amorphous In-Ga oxide (In:Ga = 1:1), O atom (bonded to 3 In and 1 Ga; 3.19 Å from the defect) at an O vacancy (charge 0; the missing O was bonded to 4 In; nearest metals In at 1.7 Å, In at 2.1 Å, In at 2.5 Å, In at 2.6 Å and Ga at 3.8 Å) / r2SCAN (remark: not checked against measurements; a learned potential made the glass; includes a lasting rearrangement of the glass; with the core hole its sign may differ) / initial-state O 1s core-level shift (CLS) from the mean O binding energy in the defect-free film: -0.15 eV / initial-state O 1s core-level binding energy shift relative to the same atom in the defect-free structure: 0.01 eV
a-Ga<sub>2</sub>O<sub>3</sub>, O atom (bonded to 3 Ga; 3.16 Å from the defect) at an O vacancy holding two H (charge +2; as one H on metal and a hydroxyl; the missing O was bonded to 3 Ga; nearest metals Ga at 1.8 Å, Ga at 1.8 Å, Ga at 2.6 Å, Ga at 3.1 Å and Ga at 3.5 Å) / r2SCAN (remark: not checked against measurements; a learned potential made the glass; without the cell's charged background, about 0.2 eV higher per unit of positive charge; with the core hole its sign may differ) / initial-state O 1s core-level shift (CLS) from the mean O binding energy in the defect-free film: 0.27 eV / initial-state O 1s core-level binding energy shift relative to the same atom in the defect-free structure: 0.02 eV
amorphous indium gallium zinc oxide with an atomic ratio of In:Ga:Zn = 2:1:2, O atom (bonded to 2 In and 2 Zn; 3.70 Å from the defect) at an O vacancy (charge 0; the missing O was bonded to 1 In and 2 Ga; nearest metals Ga at 1.6 Å, Ga at 1.6 Å, In at 2.7 Å, Ga at 3.2 Å and Zn at 3.3 Å) / r2SCAN (remark: not checked against measurements; a learned potential made the glass; with the core hole its sign may differ) / initial-state O 1s core-level shift (CLS) from the mean O binding energy in the defect-free film: 0.33 eV / initial-state O 1s core-level binding energy shift relative to the same atom in the defect-free structure: 0.06 eV
amorphous InGaO_x (In/Ga = 1/5), O atom (bonded to 3 Ga; 2.90 Å from the defect) at interstitial H (charge -1; as H on metal; nearest metals Ga at 1.7 Å, Ga at 1.8 Å, Ga at 2.3 Å, Ga at 2.8 Å and In at 3.3 Å) / r2SCAN (remark: not checked against measurements; a learned potential made the glass; usually not the lowest form at this charge; without the cell's charged background, about 0.2 eV higher per unit of positive charge; with the core hole its sign may differ) / initial-state O 1s core-level shift (CLS) from the mean O binding energy in the defect-free film: -0.06 eV / initial-state O 1s core-level binding energy shift relative to the same atom in the defect-free structure: -0.16 eV
amorphous InGaZnO4 of low density (5.24 g/cm³), O atom (bonded to 2 Ga and 1 Zn; 2.88 Å from the defect) at interstitial H (charge -1; as H on metal; nearest metals Ga at 1.6 Å, Zn at 2.4 Å, Zn at 2.4 Å, Zn at 2.8 Å and In at 3.0 Å) / r2SCAN (remark: not checked against measurements; a learned potential made the glass; usually not the lowest form at this charge; without the cell's charged background, about 0.2 eV higher per unit of positive charge; with the core hole its sign may differ) / initial-state O 1s core-level shift (CLS) from the mean O binding energy in the defect-free film: 0.23 eV / initial-state O 1s core-level binding energy shift relative to the same atom in the defect-free structure: -0.08 eV
amorphous Ga-Zn oxide (Ga:Zn = 1:1), O atom (neighbours Ga at 1.82 Å (which has 4 O), Ga at 1.94 Å (3 O), Ga at 1.96 Å (5 O); 2.8 Å from the defect) at an O vacancy (charge 0; the missing O was bonded to 3 Ga; nearest metals Ga at 1.5 Å, Ga at 1.7 Å, Ga at 2.7 Å, Zn at 3.1 Å and Zn at 3.2 Å) / r2SCAN (remark: not checked against measurements; a learned potential made the glass; with the core hole its sign may differ) / initial-state O 1s core-level shift (CLS) from the mean O binding energy in the defect-free film: 0.11 eV / initial-state O 1s core-level binding energy shift relative to the same atom in the defect-free structure: -0.55 eV
amorphous indium gallium zinc oxide with an atomic ratio of In:Ga:Zn = 4:1:1, O atom (bonded to 4 In; 3.34 Å from the defect) at interstitial H (charge +1; as a hydroxyl; nearest metals Zn at 2.5 Å, In at 2.6 Å, Ga at 2.6 Å, In at 2.7 Å and In at 3.0 Å) / r2SCAN (remark: not checked against measurements; a learned potential made the glass; without the cell's charged background, about 0.2 eV higher per unit of positive charge; with the core hole its sign may differ) / initial-state O 1s core-level shift (CLS) from the mean O binding energy in the defect-free film: -0.32 eV / initial-state O 1s core-level binding energy shift relative to the same atom in the defect-free structure: -0.01 eV
amorphous InGaO_x (In/Ga = 3/1), O atom (bonded to 3 In and 1 Ga; 3.81 Å from the defect) at an O vacancy (charge +2; the missing O was bonded to 4 In; nearest metals In at 2.0 Å, In at 2.2 Å, In at 2.3 Å, In at 3.0 Å and Ga at 3.2 Å) / r2SCAN (remark: not checked against measurements; a learned potential made the glass; without the cell's charged background, about 0.2 eV higher per unit of positive charge; with the core hole its sign may differ) / initial-state O 1s core-level shift (CLS) from the mean O binding energy in the defect-free film: 0.43 eV / initial-state O 1s core-level binding energy shift relative to the same atom in the defect-free structure: 0.31 eV
amorphous indium gallium zinc oxide with an atomic ratio of In:Ga:Zn = 1:3:6, O atom (bonded to 1 In, 1 Ga and 1 Zn; 3.08 Å from the defect) at an O vacancy holding one H (charge +1; as H on metal; the missing O was bonded to 1 In, 1 Ga and 2 Zn; nearest metals Ga at 1.9 Å, Zn at 2.0 Å, Zn at 2.4 Å, In at 2.8 Å and Zn at 3.6 Å) / r2SCAN (remark: not checked against measurements; a learned potential made the glass; without the cell's charged background, about 0.2 eV higher per unit of positive charge; with the core hole its sign may differ) / initial-state O 1s core-level shift (CLS) from the mean O binding energy in the defect-free film: 0.10 eV / initial-state O 1s core-level binding energy shift relative to the same atom in the defect-free structure: 0.11 eV
amorphous In-Ga-Zn oxide (In:Ga:Zn = 10:1:1), O atom (bonded to 3 In and 1 Ga; 3.37 Å from the defect) at an O vacancy holding two H (charge +2; as one H on metal and a hydroxyl; the missing O was bonded to 4 In; nearest metals In at 2.1 Å, In at 2.2 Å, In at 2.3 Å, In at 2.3 Å and In at 3.4 Å) / r2SCAN (remark: not checked against measurements; a learned potential made the glass; without the cell's charged background, about 0.2 eV higher per unit of positive charge; with the core hole its sign may differ) / initial-state O 1s core-level shift (CLS) from the mean O binding energy in the defect-free film: 0.73 eV / initial-state O 1s core-level binding energy shift relative to the same atom in the defect-free structure: 0.24 eV
amorphous indium gallium zinc oxide with an atomic ratio of In:Ga:Zn = 1:4:1, O atom (bonded to 1 In and 3 Ga; to 1 In and 2 Ga without the defect; 2.48 Å from the defect) at an O vacancy holding one H (charge -1; as H on metal; the missing O was bonded to 3 Ga; nearest metals Ga at 1.5 Å, Ga at 1.6 Å, Ga at 2.1 Å, Ga at 2.7 Å and Ga at 3.4 Å) / r2SCAN (remark: not checked against measurements; a learned potential made the glass; metals trap two of the electrons, and in HSE06 such forms are almost never as stable as charge +1; without the cell's charged background, about 0.2 eV higher per unit of positive charge; with the core hole its sign may differ) / initial-state O 1s core-level shift (CLS) from the mean O binding energy in the defect-free film: -0.51 eV / initial-state O 1s core-level binding energy shift relative to the same atom in the defect-free structure: -0.43 eV
amorphous InGaO_x (In/Ga = 1/2), O atom (bonded to 1 In and 2 Ga; 2.76 Å from the defect) at interstitial H (charge -1; as H on metal; nearest metals Ga at 1.5 Å, In at 3.0 Å, In at 3.0 Å, Ga at 3.1 Å and Ga at 3.2 Å) / r2SCAN (remark: not checked against measurements; a learned potential made the glass; usually not the lowest form at this charge; without the cell's charged background, about 0.2 eV higher per unit of positive charge; with the core hole its sign may differ) / initial-state O 1s core-level shift (CLS) from the mean O binding energy in the defect-free film: 0.49 eV / initial-state O 1s core-level binding energy shift relative to the same atom in the defect-free structure: 0.07 eV
amorphous In-Ga-Zn oxide (In:Ga:Zn = 2:1:3), O atom (neighbours In at 2.00 Å (which has 6 O), In at 2.09 Å (5 O), In at 2.10 Å (6 O); 3.38 Å from the defect) at an O vacancy holding one H (charge +1; as H on metal; the missing O was bonded to 2 In and 2 Zn; nearest metals In at 1.9 Å, Zn at 1.9 Å, In at 2.4 Å, Zn at 2.4 Å and Zn at 3.7 Å) / r2SCAN (remark: not checked against measurements; a learned potential made the glass; without the cell's charged background, about 0.2 eV higher per unit of positive charge; with the core hole its sign may differ) / initial-state O 1s core-level shift (CLS) from the mean O binding energy in the defect-free film: -0.55 eV / initial-state O 1s core-level binding energy shift relative to the same atom in the defect-free structure: -0.62 eV
amorphous indium gallium zinc oxide with an atomic ratio of In:Ga:Zn = 3:2:1, O atom (bonded to 2 In and 1 Zn; 3.36 Å from the defect) at interstitial H (charge +1; as a hydroxyl; nearest metals Ga at 2.4 Å, Zn at 2.5 Å, Ga at 3.1 Å, In at 3.2 Å and Zn at 3.7 Å) / r2SCAN (remark: not checked against measurements; a learned potential made the glass; without the cell's charged background, about 0.2 eV higher per unit of positive charge; with the core hole its sign may differ) / initial-state O 1s core-level shift (CLS) from the mean O binding energy in the defect-free film: -0.11 eV / initial-state O 1s core-level binding energy shift relative to the same atom in the defect-free structure: 0.26 eV
amorphous indium gallium zinc oxide with an atomic ratio of In:Ga:Zn = 3:1:1, O atom (bonded to 3 In and 1 Ga; 2.72 Å from the defect) at interstitial H (charge -1; as H on metal; nearest metals In at 1.8 Å, In at 2.2 Å, Ga at 2.9 Å, In at 3.0 Å and Zn at 3.7 Å) / r2SCAN (remark: not checked against measurements; a learned potential made the glass; usually not the lowest form at this charge; includes a lasting rearrangement of the glass; without the cell's charged background, about 0.2 eV higher per unit of positive charge; with the core hole its sign may differ) / initial-state O 1s core-level shift (CLS) from the mean O binding energy in the defect-free film: 0.14 eV / initial-state O 1s core-level binding energy shift relative to the same atom in the defect-free structure: -0.17 eV
amorphous indium gallium zinc oxide with an atomic ratio of In:Ga:Zn = 1:1:2, O atom (bonded to 1 In, 1 Ga and 2 Zn; 3.45 Å from the defect) at interstitial H (charge -1; as a hydroxyl; nearest metals Zn at 2.4 Å, Zn at 2.5 Å, In at 2.7 Å, Zn at 2.8 Å and Zn at 3.3 Å) / r2SCAN (remark: not checked against measurements; a learned potential made the glass; metals trap two of the electrons, and in HSE06 such forms are almost never as stable as charge +1; includes a lasting rearrangement of the glass; without the cell's charged background, about 0.2 eV higher per unit of positive charge; with the core hole its sign may differ) / initial-state O 1s core-level shift (CLS) from the mean O binding energy in the defect-free film: 0.46 eV / initial-state O 1s core-level binding energy shift relative to the same atom in the defect-free structure: 0.33 eV
amorphous Ga-Zn oxide (Ga:Zn = 2:1), O atom (bonded to 2 Ga and 1 Zn; to 2 Ga and 2 Zn without the defect; 2.84 Å from the defect) at an O vacancy holding one H (charge -1; as H on metal; the missing O was bonded to 2 Ga and 1 Zn; nearest metals Ga at 1.3 Å, Ga at 2.0 Å, Zn at 2.1 Å, Ga at 3.1 Å and Ga at 3.3 Å) / r2SCAN (remark: not checked against measurements; a learned potential made the glass; metals trap two of the electrons, and in HSE06 such forms are almost never as stable as charge +1; without the cell's charged background, about 0.2 eV higher per unit of positive charge; with the core hole its sign may differ) / initial-state O 1s core-level shift (CLS) from the mean O binding energy in the defect-free film: -0.51 eV / initial-state O 1s core-level binding energy shift relative to the same atom in the defect-free structure: -0.09 eV
amorphous In-Ga-Zn oxide (In:Ga:Zn = 1:2:1), O atom (bonded to 2 Ga and 1 Zn; 2.77 Å from the defect) (the higher in shift of 2 such) at an O vacancy holding one H (charge -1; as H on metal; the missing O was bonded to 1 In, 1 Ga and 1 Zn; nearest metals Ga at 1.7 Å, In at 2.1 Å, Zn at 2.5 Å, Ga at 2.9 Å and Ga at 3.1 Å) / r2SCAN (remark: not checked against measurements; a learned potential made the glass; it may ionize in a larger cell; metals trap two of the electrons, and in HSE06 such forms are almost never as stable as charge +1; without the cell's charged background, about 0.2 eV higher per unit of positive charge; with the core hole its sign may differ) / initial-state O 1s core-level shift (CLS) from the mean O binding energy in the defect-free film: 0.21 eV / initial-state O 1s core-level binding energy shift relative to the same atom in the defect-free structure: 0.14 eV
amorphous indium gallium zinc oxide with an atomic ratio of In:Ga:Zn = 1:3:2, O atom (bonded to 1 In, 1 Ga and 1 Zn; 2.92 Å from the defect) at an O vacancy holding one H (charge +1; as H on metal; the missing O was bonded to 2 In, 1 Ga and 1 Zn; nearest metals Ga at 1.7 Å, In at 2.1 Å, In at 2.6 Å, Zn at 2.6 Å and Ga at 3.7 Å) / r2SCAN (remark: not checked against measurements; a learned potential made the glass; without the cell's charged background, about 0.2 eV higher per unit of positive charge; with the core hole its sign may differ) / initial-state O 1s core-level shift (CLS) from the mean O binding energy in the defect-free film: -0.05 eV / initial-state O 1s core-level binding energy shift relative to the same atom in the defect-free structure: 0.05 eV
amorphous InZnO_x (In/Zn = 1/3), O atom (bonded to 4 Zn; 2.74 Å from the defect) at an O vacancy holding one H (charge +1; as H on metal; the missing O was bonded to 2 In and 1 Zn; nearest metals Zn at 1.8 Å, In at 2.1 Å, Zn at 2.7 Å, In at 2.7 Å and Zn at 2.9 Å) / r2SCAN (remark: not checked against measurements; a learned potential made the glass; includes a lasting rearrangement of the glass; without the cell's charged background, about 0.2 eV higher per unit of positive charge; with the core hole its sign may differ) / initial-state O 1s core-level shift (CLS) from the mean O binding energy in the defect-free film: 0.11 eV / initial-state O 1s core-level binding energy shift relative to the same atom in the defect-free structure: -0.08 eV
amorphous InZnO_x (In/Zn = 1/1), O atom (bonded to 4 In; 2.86 Å from the defect) at interstitial H (charge -1; as H on metal; nearest metals In at 1.8 Å, Zn at 2.3 Å, Zn at 2.7 Å, Zn at 2.9 Å and Zn at 3.0 Å) / r2SCAN (remark: not checked against measurements; a learned potential made the glass; usually not the lowest form at this charge; includes a lasting rearrangement of the glass; without the cell's charged background, about 0.2 eV higher per unit of positive charge; with the core hole its sign may differ) / initial-state O 1s core-level shift (CLS) from the mean O binding energy in the defect-free film: -0.21 eV / initial-state O 1s core-level binding energy shift relative to the same atom in the defect-free structure: -0.10 eV
amorphous indium gallium zinc oxide with an atomic ratio of In:Ga:Zn = 5:1:3, O atom (bonded to 3 In and 1 Zn; 3.34 Å from the defect) at an O vacancy (charge +2; the missing O was bonded to 3 In and 1 Zn; nearest metals In at 2.3 Å, In at 2.7 Å, Zn at 2.7 Å, In at 2.8 Å and In at 3.4 Å) / r2SCAN (remark: not checked against measurements; a learned potential made the glass; includes a lasting rearrangement of the glass; without the cell's charged background, about 0.2 eV higher per unit of positive charge; with the core hole its sign may differ) / initial-state O 1s core-level shift (CLS) from the mean O binding energy in the defect-free film: 0.15 eV / initial-state O 1s core-level binding energy shift relative to the same atom in the defect-free structure: -0.10 eV
amorphous indium gallium zinc oxide with an atomic ratio of In:Ga:Zn = 5:1:6, O atom (bonded to 2 In and 2 Zn; 2.91 Å from the defect) at an O vacancy holding two H (charge 0; as two H on metals; the missing O was bonded to 3 In; nearest metals In at 2.0 Å, In at 2.4 Å, In at 2.5 Å, In at 2.6 Å and In at 3.1 Å) / r2SCAN (remark: not checked against measurements; a learned potential made the glass; includes a lasting rearrangement of the glass; with the core hole its sign may differ) / initial-state O 1s core-level shift (CLS) from the mean O binding energy in the defect-free film: -0.18 eV / initial-state O 1s core-level binding energy shift relative to the same atom in the defect-free structure: 0.03 eV
amorphous indium gallium zinc oxide with an atomic ratio of In:Ga:Zn = 2:2:1, O atom (bonded to 1 In and 3 Ga; to 1 In and 2 Ga without the defect; 3.47 Å from the defect) at interstitial H (charge -1; as a hydroxyl; nearest metals Zn at 2.5 Å, Ga at 2.5 Å, In at 2.7 Å, Ga at 2.8 Å and Ga at 2.8 Å) / r2SCAN (remark: not checked against measurements; a learned potential made the glass; metals trap two of the electrons, and in HSE06 such forms are almost never as stable as charge +1; without the cell's charged background, about 0.2 eV higher per unit of positive charge; with the core hole its sign may differ) / initial-state O 1s core-level shift (CLS) from the mean O binding energy in the defect-free film: -0.04 eV / initial-state O 1s core-level binding energy shift relative to the same atom in the defect-free structure: 0.12 eV